Computed values

Compound	Space group	Case	Method	Result
tetragonal CeZnSbO	P4/nmm	(100)-oriented surface, 4.1 Å thick layer	DFT-PBEsol	mean distance to the closest neighbouring atom 2.419 Å; slab thickness between the outermost nuclei 3.279 Å; closest atom–atom distance 2.218 Å
Mo	Im-3m	(001) surface, 7.9 Å film	DFT-PBE	mean distance to the closest neighbouring atom 2.655 Å; slab thickness between the outermost nuclei 6.000 Å; closest atom–atom distance 2.630 Å
monoclinic SnPt2S3Se3	Cm	2D sheet, 1L	PBE+D3(BJ)	mean distance to the closest neighbouring atom 2.450 Å; vertical distance between the top and bottom atoms 2.961 Å; a 3.660 Å; b-axis length 18.94 Å
rhombohedral NaNCO	R3m	(11-20)-oriented surface, 3.5 Å thick layer	DFT-r2SCAN	mean distance to the closest neighbouring atom 1.456 Å; slab thickness between the outermost nuclei 1.927 Å; closest atom–atom distance 1.185 Å
rhombohedral V2CSi	R-3m	(11-20)-oriented surface, 7.2 Å thick layer	DFT-r2SCAN	mean distance to the closest neighbouring atom 2.106 Å; slab thickness between the outermost nuclei 5.963 Å; closest atom–atom distance 1.936 Å
rhombohedral InGaPSb	R3m	(11-20)-oriented surface, 4.2 Å thick layer	DFT-PBEsol	mean distance to the closest neighbouring atom 2.445 Å; slab thickness between the outermost nuclei 3.203 Å; closest atom–atom distance 2.294 Å
rhombohedral BiSbSTe2	R3m	2D sheet, 1L	PBE+D3(BJ)	mean distance to the closest neighbouring atom 2.963 Å; vertical distance between the top and bottom atoms 6.969 Å; a 4.174 Å
AlAs	-	film, in (001) orientation,, approximately 8 Å thick, with Ga on the outermost Al sites	DFT-PBE	mean distance to the closest neighbouring atom 2.639 Å; vertical distance between the top and bottom atoms 5.431 Å; nearest-neighbor distance between a substituted site and the rest of the film 2.624 Å